Simulation summary

formula	symmetry	method	result
rhombohedral Zn5S2SeTe2	R3m, rhombohedral	PET-OMat-S (machine-learned potential)	lowest zone-center optical phonon frequency (negative if imaginary) 32.53 cm^-1
rhombohedral Al7P2As4Sb	R3m, rhombohedral	GGA-PBEsol	lowest zone-center optical phonon frequency (negative if imaginary) 36.42 cm^-1; isotropic average of the lattice thermal conductivity tensor at 300 K 27.01 W m-1 K-1; in-plane (⊥ c) lattice thermal conductivity at 300 K 32.53 W m-1 K-1; κ_L,c(300 K) 15.97 W m-1 K-1; lattice thermal conductivity (κ_xx + κ_yy + κ_zz)/3 at 300 K with one isotope per element 27.15 W m-1 K-1
orthorhombic intermetallic Ca2Au3Ga	Pmm2, orthorhombic	GGA-PBEsol	lowest zone-center optical phonon frequency (negative if imaginary) 48.55 cm^-1
tetragonal intermetallic LaAg2Ga2	I4/mmm, tetragonal	GGA-PBEsol	lowest zone-center optical phonon frequency (negative if imaginary) 49.82 cm^-1; phonon resistivity ρ_ph perpendicular to c at T = 300 K 23.96 uOhm cm; phonon-limited resistivity along the c axis at 300 K 15.08 uOhm cm; EPC constant λ 0.488; mean free path l_e of conduction electrons at 300 K 6.811 nm